Computed values

formula, space group, system, functional, remark, result
rock-salt ZrN, Fm-3m, "(001) surface, 11.5 Å film", DFT (PBEsol), doubtful: it includes the strain energy of another functional's geometry, surface energy 1.7 J m⁻²
HfSiC2, R3m, "neutral hafnium monovacancy, relative to the pure elements, supercell of 28 atoms", PW91, doubtful: it includes the strain energy of another functional's geometry, formation energy E_f 7.1 eV
ordered In0.5Al0.25Ga0.25P0.75As0.25, Pm, -, rSCAN, doubtful: it includes the strain energy of another functional's geometry, E_f -0.5 eV per atom
Bi3GaSc2, P-6m2, -, WC, -, N(E) within ~0.4 eV of EF 0.599 states/eV per atom
Nb3S4, P63/m, -, DFT (PBEsol), -, N(E) within ~0.4 eV of EF 0.404 states/eV per atom
InOBr (indium oxybromide), Pmmn, "sheet, 1-layer slab", rev-vdW-DF2, -, electron effective mass 0.34 mₑ
NaS2, I-42d, "(110) surface, 10.3 Å film", DFT (PBE), -, E_vac − E_CBM 3.6 eV
Tl2O (thallium(I) oxide), -, sheet, DFT (r2SCAN), -, E_vac − E_CBM 3.7 eV
ordered Ge0.5Si2.5N4, I-4, "carbon atom occupying a nitrogen lattice site (next to 1 Ge and 2 Si), 6.25% C-doped", PBE0@PBE, -, calculated HOMO-LUMO energy gap ΔEHL 2.976 eV; total magnetic moment per cell 1 μB; maximum spin magnetic moment on a single atom 0.228 μB
ordered Sb2Se1.5S1.5, P2/m, -, DFT (LDA), -, E_f -0.3 eV per atom
AlCl3 (aluminum chloride), -, "silicon atom occupying an aluminum lattice site in a sheet, 1 out of 8", WC, -, total magnetic moment per cell 1 μB; maximum spin magnetic moment on a single atom 0.445 μB
VHfSi, P4/nmm, -, rSCAN, -, N(E) within ~0.4 eV of EF 0.447 states/eV per atom
Cu2STe, P4mm, "sheet, 2 layers", PBE+D3(BJ), -, N(E) within ~0.2 eV of EF 0.637 states/eV per atom
CoTiO3 (cobalt titanate), R-3, "niobium atom occupying a titanium lattice site, 1 out of 8", DFT (PBE), -, a 5.080 angstrom; c-axis lattice parameter 14.07 angstrom; average bond length at the dopant site (6 nearest neighbors) 2.016 angstrom; change in cell volume per atom 1.188 %
(11-20) CdPbSSe surface, R3m, 8.0 Å thick layer, HSE06@PBE, -, E_vac − E_CBM 3.2 eV
Pb7S5Te2, P-1, "Cu substituting for Pb (next to 5 S and 1 Te), 1 in 14", DFT (PBEsol), -, a 4.244 angstrom; b-axis length 7.398 angstrom; c-axis lattice parameter 12.66 angstrom; average bond length at the dopant site (6 nearest neighbors) 2.773 angstrom; change in cell volume per atom -2.296 %
(100) AlGa2As3 surface, Imm2, 6.0 Å thick layer, HSE06@PBE, -, E_vac − E_CBM 4.6 eV
Al6N5P, Cm, "neutral aluminum monovacancy (site 2 of 6), relative to the pure elements, supercell of 36 atoms", DFT (PBE), -, formation energy E_f 1.9 eV
GaAl3O6, R3, "Zn substituting for Al (site 1 of 3), 1 in 12", PBE+D3(BJ), -, total magnetic moment per cell 1 μB; maximum spin magnetic moment on a single atom 0.113 μB
TaV, Pm-3m, -, DFT (r2SCAN), doubtful: it includes the strain energy of another functional's geometry, mixing energy relative to V and Ta in the Im-3m structure 22.86 meV atom⁻¹
(100) perovskite sodium antimonate surface, -, 8.2 Å thick layer, HSE06@PBE, -, ionisation energy 7.5 eV
BiSbSTe2, R3m, -, PBE+D3(BJ), -, hole effective mass mh* harmonically averaged over directions 0.149 mₑ
SnSSe, -, "fluorine atom occupying a sulfur lattice site in a sheet, 25% F-doped", DFT (LDA), -, vertical distance between the top and bottom atoms 3.150 angstrom; average bond length at the dopant site (3 nearest neighbors) 2.402 angstrom; per-atom area change ΔA/A0 0.296 %
LaPd5, P6/mmm, "neutral Pd vacancy (6-fold site), 36-atom cell, Pd-rich", rev-vdW-DF2, doubtful: it includes the strain energy of another functional's geometry, formation energy E_f 0.8 eV